First-principles data

TaP2 (tantalum diphosphide) [I4/mmm, #139], neutral interstitial boron (B_i), supercell of 27 atoms
functional: WC
electronic density of states near the Fermi level (within about 0.4 eV): 0.370 states/eV per atom